Relaxed structures from a DFT study of interstitial Mn at the perfect screw dislocation in Si (Fd-3m)

They can include metastable forms and reference structures, such as a clean host or a free molecule. Learned potentials proposed many of the starting structures, and made any amorphous part.

The defect in the dipole's cell (MnSi576, charge +3, net moment 4.4 μB), relaxed in r2SCAN:
577
Lattice="20.3435 -18.8596 1.9249 19.8426 18.8596 -1.9245 0 0 15.3992" pbc="T T T"
Si 28.892 9.82 -0.957
Si 13.284 8.963 -0.692
Si 26.658 9.081 -0.737
Si 13.277 6.607 -0.626
Si 15.503 9.769 -0.553
Si 24.411 13.012 -0.577
Si 17.76 5.877 -0.462
Si 24.435 5.934 -0.536
Si 19.977 6.685 -0.451
Si 19.971 9.042 -0.495
Si 22.192 9.848 -0.538
Si 15.505 12.127 -0.52
Si 22.188 12.207 -0.486
Si 17.722 12.931 -0.446
Si 17.787 3.522 -0.32
Si 17.702 15.287 -0.312
Si 19.912 16.105 -0.293
Si 13.567 -0.451 0.048
Si 15.732 0.364 -0.028
Si 39.063 0.387 0.01
Si 19.851 18.456 -0.042
Si 5.595 0.442 0.08
Si 24.645 -3.509 0.405
Si 13.502 -2.81 0.361
Si 28.807 0.53 0.375
Si 5.486 2.786 0.36
Si 34.537 3.48 0.391
Si 26.872 -2.711 0.549
Si 32.313 2.668 0.519
Si 11.316 -3.699 0.644
Si 7.717 3.508 0.61
Si 11.307 -6.018 0.719
Si 7.71 5.882 0.705
Si 29.147 -6.677 0.842
Si 30.02 6.676 0.847
Si 30.022 9.036 0.92
Si 9.054 -6.68 1.043
Si 9.927 9.012 0.971
Si 9.925 6.649 1.051
Si 31.36 -5.906 1.181
Si 27.769 6.004 1.163
Si 12.161 9.758 1.189
Si 25.544 9.853 1.236
Si 31.358 -3.527 1.28
Si 12.202 2.677 1.35
Si 27.724 3.68 1.261
Si 14.408 5.844 1.345
Si 25.545 12.218 1.298
Si 6.762 -2.661 1.377
Si 16.629 6.644 1.439
Si 23.32 6.711 1.403
Si 16.625 9.001 1.388
Si 23.317 9.069 1.369
Si 18.844 9.806 1.43
Si 14.381 12.91 1.392
Si 4.544 -3.484 1.5
Si 33.587 -2.803 1.529
Si 25.546 2.794 1.534
Si 14.422 3.485 1.493
Si 21.101 5.906 1.479
Si 18.838 12.162 1.474
Si 21.055 12.969 1.462
Si 10.284 -0.548 1.604
Si 18.911 2.736 1.637
Si 21.121 3.549 1.617
Si 21.028 15.323 1.605
Si 33.484 -0.46 1.821
Si 25.494 0.442 1.848
Si 23.333 -0.389 1.92
Si 2.197 0.416 1.906
Si 12.403 0.354 1.884
Si 18.987 0.385 1.905
Si 35.706 0.362 1.912
Si 16.78 -0.431 1.954
Si 6.675 -0.337 2.028
Si 19.16 -16.121 2.184
Si 21.37 -15.306 2.204
Si 21.275 -3.543 2.211
Si 16.83 -2.785 2.188
Si 21.349 -12.95 2.337
Si 19.088 -6.7 2.341
Si 14.617 -3.587 2.291
Si 23.486 -2.73 2.262
Si 35.659 2.705 2.269
Si 4.361 3.574 2.286
Si 16.888 -12.217 2.377
Si 23.568 -12.149 2.411
Si 16.877 -9.858 2.428
Si 23.566 -9.791 2.444
Si 19.099 -9.057 2.385
Si 14.631 -5.943 2.423
Si 21.307 -5.897 2.353
Si 14.664 -13.018 2.468
Si 25.791 -6.633 2.518
Si 10.153 -2.771 2.512
Si 12.416 -9.087 2.624
Si 25.786 -8.988 2.581
Si 12.416 -6.738 2.631
Si 28.045 -3.505 2.594
Si 31.161 3.495 2.562
Si 28.028 -5.873 2.706
Si 8.812 2.868 2.656
Si 31.157 5.859 2.699
Si 8.709 0.562 2.932
Si 28.79 0.577 2.906
Si 28.894 9.834 2.899
Si 7.934 -5.863 3.034
Si 11.058 5.847 3.043
Si 32.511 -6.75 3.105
Si 28.915 2.886 3.091
Si 26.665 9.077 3.138
Si 7.945 -3.494 3.155
Si 30.25 -2.78 3.226
Si 11.059 3.481 3.185
Si 13.281 6.633 3.23
Si 26.66 6.717 3.15
Si 13.277 8.996 3.164
Si 24.437 5.939 3.325
Si 15.503 9.778 3.297
Si 22.19 9.84 3.309
Si 15.498 12.135 3.329
Si 24.408 13 3.261
Si 34.714 -3.593 3.449
Si 17.755 5.869 3.385
Si 19.974 6.677 3.395
Si 19.969 9.035 3.352
Si 22.187 12.198 3.36
Si 17.715 12.939 3.406
Si 3.393 -2.717 3.481
Si 15.562 2.698 3.473
Si 17.777 3.512 3.526
Si 24.444 3.585 3.46
Si 17.692 15.296 3.542
Si 36.925 -2.787 3.551
Si 22.238 2.769 3.563
Si 19.903 16.108 3.563
Si 26.751 -0.354 3.726
Si 3.24 -0.377 3.823
Si 36.877 -0.434 3.788
Si 15.606 0.356 3.831
Si 22.287 0.419 3.831
Si 39.082 0.385 3.835
Si 19.83 18.458 3.833
Si 13.38 -0.458 3.931
Si 20.099 -0.404 3.857
Si 5.405 0.437 3.899
Si 32.508 0.361 3.862
Si 22.495 -16.093 4.104
Si 18.034 -15.343 4.141
Si 17.949 -3.569 4.127
Si 20.161 -2.756 4.107
Si 30.402 -0.565 4.145
Si 24.633 -3.495 4.246
Si 13.489 -2.802 4.21
Si 5.472 2.795 4.212
Si 18.01 -12.986 4.281
Si 24.688 -12.932 4.338
Si 20.23 -12.181 4.271
Si 20.222 -9.822 4.312
Si 15.755 -6.724 4.335
Si 22.437 -6.661 4.302
Si 17.973 -5.925 4.261
Si 34.525 3.492 4.254
Si 13.545 -12.236 4.438
Si 15.76 -9.081 4.368
Si 22.444 -9.02 4.354
Si 24.66 -5.857 4.398
Si 26.852 -2.678 4.367
Si 32.305 2.683 4.392
Si 26.911 -12.152 4.509
Si 13.541 -9.883 4.504
Si 26.911 -9.798 4.521
Si 11.256 -3.523 4.459
Si 7.657 3.684 4.496
Si 11.266 -5.898 4.555
Si 7.669 6.002 4.57
Si 29.15 -6.692 4.695
Si 30.022 6.662 4.688
Si 29.14 -9.05 4.767
Si 9.93 9.022 4.822
Si 30.021 9.025 4.764
Si 9.05 -6.663 4.901
Si 9.921 6.664 4.897
Si 31.401 -6.03 5.017
Si 27.805 5.904 5.032
Si 31.418 -3.712 5.092
Si 27.799 3.534 5.129
Si 12.158 9.771 5.069
Si 25.531 9.872 5.083
Si 6.771 -2.694 5.197
Si 12.212 2.648 5.227
Si 14.407 5.831 5.192
Si 16.626 8.999 5.235
Si 23.312 9.072 5.22
Si 25.532 12.228 5.151
Si 4.551 -3.502 5.337
Si 14.431 3.468 5.347
Si 21.095 5.91 5.329
Si 16.629 6.639 5.288
Si 23.311 6.715 5.253
Si 18.847 9.804 5.277
Si 18.843 12.163 5.319
Si 14.382 12.909 5.253
Si 21.062 12.972 5.308
Si 33.599 -2.815 5.379
Si 25.576 2.792 5.379
Si 21.039 15.329 5.45
Si 8.689 0.532 5.452
Si 18.904 2.737 5.484
Si 21.112 3.554 5.463
Si 33.671 -0.457 5.693
Si 6.57 -0.371 5.732
Si 18.971 0.385 5.733
Si 25.665 0.448 5.66
Si 16.78 -0.434 5.759
Si 23.449 -0.379 5.761
Si 2.194 0.414 5.806
Si 35.833 0.361 5.771
Si 12.3 0.324 5.878
Si 19.167 -16.125 6.028
Si 21.378 -15.315 6.049
Si 16.824 -2.785 6.029
Si 14.613 -3.592 6.136
Si 21.285 -3.533 6.064
Si 23.5 -2.721 6.115
Si 35.68 2.701 6.108
Si 4.357 3.573 6.142
Si 21.355 -12.958 6.185
Si 16.887 -12.21 6.229
Si 19.101 -9.051 6.238
Si 19.092 -6.694 6.195
Si 21.312 -5.89 6.204
Si 14.666 -13.011 6.328
Si 23.574 -12.157 6.261
Si 16.879 -9.852 6.28
Si 23.566 -9.8 6.292
Si 14.632 -5.947 6.263
Si 12.41 -9.084 6.446
Si 25.792 -9.02 6.424
Si 12.408 -6.727 6.433
Si 25.786 -6.659 6.359
Si 28.009 -3.51 6.406
Si 8.82 2.754 6.363
Si 31.133 3.492 6.431
Si 28.01 -5.877 6.546
Si 10.162 -2.881 6.504
Si 31.141 5.861 6.552
Si 30.383 -0.596 6.651
Si 28.891 9.821 6.743
Si 10.265 -0.576 6.782
Si 7.917 -5.859 6.892
Si 30.255 -2.898 6.93
Si 11.041 5.842 6.885
Si 32.505 -6.734 7.004
Si 7.915 -3.494 7.033
Si 11.027 3.475 7.006
Si 26.651 6.733 6.957
Si 13.285 8.962 7.009
Si 26.657 9.082 6.965
Si 28.922 2.78 7.064
Si 13.277 6.607 7.074
Si 15.503 9.769 7.146
Si 24.412 13.009 7.122
Si 17.761 5.877 7.237
Si 24.436 5.937 7.165
Si 19.979 6.684 7.248
Si 19.972 9.042 7.205
Si 22.193 9.848 7.161
Si 15.505 12.127 7.179
Si 22.188 12.207 7.213
Si 34.709 -3.597 7.304
Si 3.413 -2.72 7.322
Si 15.579 2.706 7.333
Si 24.441 3.582 7.291
Si 17.722 12.931 7.254
Si 36.918 -2.786 7.414
Si 22.234 2.769 7.402
Si 17.788 3.522 7.38
Si 17.702 15.287 7.387
Si 19.912 16.104 7.407
Si 32.401 0.323 7.565
Si 22.289 0.417 7.64
Si 13.569 -0.451 7.749
Si 3.371 -0.376 7.681
Si 20.083 -0.404 7.689
Si 26.652 -0.385 7.698
Si 36.871 -0.437 7.687
Si 15.734 0.364 7.673
Si 39.06 0.385 7.712
Si 19.851 18.456 7.658
Si 5.595 0.441 7.779
Si 28.766 0.542 7.889
Si 22.489 -16.092 7.964
Si 18.045 -15.338 7.986
Si 17.941 -3.564 7.975
Si 20.153 -2.755 7.952
Si 18.016 -12.984 8.128
Si 20.234 -12.18 8.116
Si 17.966 -5.921 8.11
Si 24.638 -3.513 8.094
Si 13.502 -2.81 8.061
Si 5.486 2.785 8.059
Si 34.533 3.474 8.089
Si 24.69 -12.931 8.197
Si 20.224 -9.824 8.16
Si 15.754 -9.08 8.219
Si 22.445 -9.023 8.202
Si 15.746 -6.722 8.186
Si 22.436 -6.666 8.15
Si 24.659 -5.87 8.243
Si 26.858 -2.707 8.233
Si 32.316 2.647 8.202
Si 13.531 -12.224 8.289
Si 11.317 -3.699 8.344
Si 7.717 3.508 8.309
Si 26.905 -12.133 8.407
Si 13.526 -9.86 8.351
Si 26.908 -9.783 8.397
Si 11.307 -6.018 8.419
Si 7.71 5.882 8.404
Si 29.144 -6.676 8.538
Si 30.02 6.679 8.542
Si 29.143 -9.041 8.619
Si 30.024 9.037 8.619
Si 9.054 -6.68 8.743
Si 9.926 9.012 8.67
Si 9.924 6.648 8.751
Si 31.359 -5.913 8.884
Si 27.744 3.693 8.937
Si 27.77 6.014 8.867
Si 12.161 9.755 8.891
Si 25.545 9.852 8.937
Si 31.356 -3.538 8.971
Si 12.201 2.677 9.049
Si 14.408 5.843 9.044
Si 25.545 12.218 9
Si 6.763 -2.662 9.076
Si 16.629 6.644 9.138
Si 23.319 6.714 9.1
Si 16.625 9.001 9.087
Si 23.317 9.072 9.07
Si 18.845 9.806 9.129
Si 14.381 12.907 9.093
Si 4.545 -3.486 9.199
Si 33.583 -2.809 9.233
Si 25.562 2.816 9.223
Si 14.421 3.485 9.193
Si 21.102 5.907 9.18
Si 18.839 12.162 9.173
Si 21.055 12.969 9.161
Si 10.284 -0.548 9.303
Si 18.913 2.736 9.338
Si 21.123 3.55 9.315
Si 21.029 15.323 9.304
Si 33.474 -0.466 9.511
Si 25.499 0.464 9.523
Si 23.342 -0.385 9.624
Si 2.196 0.416 9.607
Si 12.403 0.354 9.584
Si 18.988 0.386 9.607
Si 35.699 0.359 9.615
Si 16.781 -0.431 9.656
Si 6.675 -0.338 9.727
Si 19.159 -16.122 9.883
Si 21.37 -15.307 9.903
Si 21.277 -3.542 9.91
Si 16.831 -2.784 9.888
Si 21.349 -12.951 10.036
Si 19.088 -6.7 10.041
Si 14.618 -3.587 9.991
Si 23.489 -2.729 9.956
Si 35.661 2.703 9.964
Si 4.361 3.574 9.986
Si 16.886 -12.219 10.075
Si 23.567 -12.15 10.111
Si 16.877 -9.859 10.127
Si 23.565 -9.792 10.143
Si 19.099 -9.058 10.085
Si 14.632 -5.942 10.122
Si 21.308 -5.897 10.051
Si 14.662 -13.023 10.164
Si 25.787 -6.636 10.213
Si 10.153 -2.771 10.211
Si 31.17 3.483 10.247
Si 12.417 -9.086 10.323
Si 25.785 -8.991 10.28
Si 12.416 -6.738 10.331
Si 28.026 -3.507 10.277
Si 28.023 -5.877 10.404
Si 28.815 0.544 10.42
Si 8.812 2.868 10.356
Si 31.155 5.851 10.389
Si 8.709 0.562 10.632
Si 28.895 9.836 10.597
Si 7.934 -5.862 10.733
Si 11.058 5.847 10.742
Si 32.511 -6.754 10.806
Si 28.92 2.862 10.77
Si 26.659 6.72 10.847
Si 26.666 9.082 10.844
Si 7.945 -3.494 10.854
Si 30.232 -2.805 10.918
Si 11.059 3.481 10.884
Si 13.281 6.631 10.93
Si 13.278 8.994 10.865
Si 24.435 5.945 11.026
Si 15.503 9.777 10.997
Si 22.189 9.841 11.009
Si 15.499 12.134 11.029
Si 24.408 13.001 10.962
Si 34.716 -3.596 11.147
Si 24.446 3.592 11.145
Si 17.754 5.869 11.085
Si 19.972 6.679 11.094
Si 19.969 9.036 11.052
Si 22.186 12.199 11.061
Si 17.717 12.939 11.105
Si 3.394 -2.718 11.18
Si 15.561 2.698 11.173
Si 17.776 3.512 11.225
Si 17.695 15.295 11.241
Si 36.926 -2.788 11.251
Si 22.24 2.771 11.263
Si 19.905 16.108 11.262
Si 26.761 -0.385 11.389
Si 3.241 -0.377 11.522
Si 36.876 -0.435 11.487
Si 15.604 0.356 11.531
Si 22.29 0.421 11.529
Si 39.081 0.385 11.536
Si 19.832 18.458 11.532
Si 13.378 -0.458 11.63
Si 20.1 -0.405 11.561
Si 5.406 0.437 11.598
Si 32.509 0.366 11.567
Si 22.495 -16.094 11.803
Si 18.035 -15.345 11.84
Si 17.95 -3.57 11.827
Si 20.162 -2.757 11.806
Si 30.393 -0.57 11.777
Si 24.625 -3.5 11.943
Si 13.488 -2.802 11.91
Si 5.472 2.795 11.911
Si 18.009 -12.987 11.98
Si 24.688 -12.932 12.037
Si 20.23 -12.181 11.97
Si 20.221 -9.823 12.012
Si 15.754 -6.725 12.034
Si 22.436 -6.662 12.001
Si 17.973 -5.925 11.96
Si 34.534 3.493 11.951
Si 13.545 -12.241 12.134
Si 15.759 -9.083 12.067
Si 22.444 -9.021 12.054
Si 24.661 -5.862 12.097
Si 26.851 -2.699 12.075
Si 32.311 2.687 12.083
Si 26.911 -12.152 12.209
Si 13.539 -9.886 12.201
Si 26.911 -9.798 12.22
Si 11.256 -3.523 12.159
Si 7.657 3.684 12.196
Si 11.266 -5.897 12.254
Si 7.67 6.003 12.27
Si 29.149 -6.692 12.392
Si 30.036 6.664 12.381
Si 29.14 -9.05 12.467
Si 9.93 9.022 12.522
Si 30.021 9.028 12.463
Si 9.05 -6.661 12.601
Si 9.922 6.664 12.596
Si 31.4 -6.029 12.716
Si 27.818 5.921 12.731
Si 31.419 -3.707 12.788
Si 27.799 3.532 12.823
Si 12.158 9.772 12.767
Si 25.529 9.876 12.785
Si 6.772 -2.694 12.897
Si 12.211 2.647 12.927
Si 14.407 5.83 12.892
Si 16.626 8.999 12.935
Si 23.311 9.074 12.921
Si 25.531 12.231 12.852
Si 4.551 -3.501 13.037
Si 14.43 3.467 13.046
Si 21.092 5.911 13.029
Si 16.628 6.639 12.988
Si 23.309 6.716 12.954
Si 18.847 9.805 12.977
Si 18.843 12.163 13.019
Si 14.384 12.909 12.951
Si 21.062 12.972 13.009
Si 33.601 -2.817 13.079
Mn 28.422 0.809 13.095
Si 25.562 2.801 13.078
Si 21.04 15.33 13.15
Si 8.689 0.532 13.152
Si 18.902 2.737 13.182
Si 21.111 3.556 13.162
Si 33.667 -0.46 13.397
Si 6.571 -0.371 13.432
Si 18.967 0.385 13.431
Si 25.665 0.449 13.366
Si 16.777 -0.434 13.458
Si 23.437 -0.398 13.462
Si 2.195 0.415 13.505
Si 35.832 0.362 13.471
Si 12.298 0.323 13.577
Si 19.167 -16.125 13.728
Si 21.378 -15.315 13.749
Si 16.823 -2.785 13.728
Si 14.612 -3.592 13.835
Si 21.282 -3.535 13.765
Si 23.504 -2.734 13.821
Si 35.68 2.702 13.81
Si 4.358 3.573 13.842
Si 21.355 -12.958 13.884
Si 16.888 -12.21 13.928
Si 19.101 -9.052 13.937
Si 19.092 -6.694 13.895
Si 21.313 -5.891 13.905
Si 14.666 -13.01 14.025
Si 23.574 -12.157 13.96
Si 16.879 -9.852 13.979
Si 23.566 -9.8 13.992
Si 14.632 -5.947 13.963
Si 12.412 -9.085 14.145
Si 25.793 -9.021 14.124
Si 12.407 -6.728 14.132
Si 25.786 -6.659 14.06
Si 28.008 -3.517 14.114
Si 8.82 2.754 14.063
Si 31.154 3.502 14.121
Si 28.012 -5.884 14.248
Si 10.162 -2.881 14.204
Si 31.144 5.871 14.254
Si 30.387 -0.584 14.418
Si 10.264 -0.576 14.482
Si 7.917 -5.858 14.592
Si 30.252 -2.9 14.624
Si 11.041 5.843 14.585
Si 32.506 -6.731 14.704
Si 7.914 -3.493 14.733
Si 11.028 3.476 14.706
Si 26.65 6.729 14.659
Si 28.957 2.783 14.8
Si 34.713 -3.597 15.005
Si 3.413 -2.719 15.022
Si 15.578 2.706 15.032
Si 24.436 3.578 15.005
Si 36.921 -2.785 15.112
Si 22.228 2.768 15.1
Si 22.286 0.417 15.343
Si 32.419 0.35 15.272
Si 3.371 -0.375 15.38
Si 20.078 -0.407 15.383
Si 26.678 -0.381 15.422
Si 36.875 -0.436 15.386
Si 22.49 -16.091 15.664
Si 18.046 -15.337 15.686
Si 17.939 -3.565 15.674
Si 20.152 -2.756 15.654
Si 18.016 -12.983 15.827
Si 20.235 -12.179 15.816
Si 17.966 -5.922 15.809
Si 24.69 -12.93 15.897
Si 20.225 -9.822 15.86
Si 15.755 -9.08 15.919
Si 22.447 -9.021 15.902
Si 15.746 -6.722 15.886
Si 22.439 -6.664 15.852
Si 24.664 -5.868 15.947
Si 13.537 -12.223 15.989
Si 26.905 -12.132 16.107
Si 13.526 -9.859 16.051
Si 26.909 -9.782 16.098
Si 29.145 -9.041 16.319
